Calculated properties

According to r²SCAN+rVV10, the R-3c titanium(III) oxide (01-12)/Cmcm Gd3NbO7 (010) interface has a minimum atom–atom distance between film and substrate of 1.82 Å and an interface dipole potential of -0.434 eV. At the r²SCAN+rVV10 with HSE06 band edges level, P63/mmc C(0001) on P-3m1 PtS2(0001) (remark: this method failed a lab check: a barrier's change between two metals on one substrate) shows an n-type SBH of 0.252 eV and a p-type SBH of 0.948 eV. According to r²SCAN+rVV10 with HSE06 band edges, titanium nitride bromide/tin disulfide bilayer (remark: this method failed a lab check: barrier for holes) has a VBO (bottom layer − the top layer) of -0.437 eV. According to r²SCAN+rVV10 with HSE06 band edges, C2/m SrBi2O4(100) on F-43m BN(110) has a VBO (film − the substrate) of -0.444 eV and a CBO (film − the substrate) of -2.70 eV. At the HSE06 with r²SCAN's spin-orbit shift level, MoSi2N4 on InSe shows a computed band gap of the bottom layer of 2.39 eV and a computed band gap of the top layer of 2.40 eV. At the r²SCAN level, amorphous SiO2/HfO2 with an oxide layer of 75% Mo and 25% Sr (remark: a learned potential made the glass) shows a Vth shift of -0.410 V, an increase in stack thickness of 4.03 Å and a per-cation energy referenced to the corresponding crystalline oxide of -0.687 eV. At the r²SCAN+rVV10 level, C2/m CuAl(11-2) on P-3m1 SrZn2As2(10-11) (remark: this method failed a lab check: work of separation) shows a work per unit area to separate the interface into two free surfaces of 1.28 J m⁻². At the r²SCAN+rVV10 with HSE06 band edges level, C2/c BiO2(11-1) on Fm-3m RbH(110) shows a VBO (film − the substrate) of -1.62 eV and a CBO (film − the substrate) of -3.21 eV. According to r²SCAN+rVV10, Bi(0001) on Ti2N(101) (anti-rutile structure) has a reversible work per unit area to separate the interface into two free surfaces of 1.80 J m⁻², a Young's contact angle of 0 degrees and an equilibrium interface separation deq of 1.71 Å. According to r²SCAN+rVV10 with HSE06 band edges, R-3m RbErO2 (0001) on top of I41/amd scandium vanadate (100) (remark: 4f levels left out) has a VBO (film − the substrate) of 3.05 eV and a CBO (film − the substrate) of 4.00 eV. According to r²SCAN+rVV10, the P-3m1 Ni2In3 (01-11)/Fm-3m titanium nitride (100) interface, lattice match 2 has a work per unit area to separate the interface into two free surfaces of 1.24 J m⁻², a minimum atom–atom distance between film and substrate of 1.93 Å and a work function of the film minus that of the substrate of 1.45 eV. According to r²SCAN+rVV10, Pm-3m Sc3InN(110) on Pm-3m LaAlO3(110) (remark: this method failed a lab check: work of separation) has a work per unit area to separate the interface into two free surfaces of 1.59 J m⁻².